Crystal  Case  Theory  Bond length d(Ru-H) [angstrom]  Ru-Ru bond length (min) [angstrom]  Longest Ru–Ru bond [angstrom]
Ru(0001) (clean surface)  surface Ru atom (bonded to H and 9 Ru; level with the adsorbate-free surface's top heavy atom) beside intact adsorbed NEt3, 0.99 nm⁻² coverage  r2SCAN+rVV10  2.04  2.57  2.73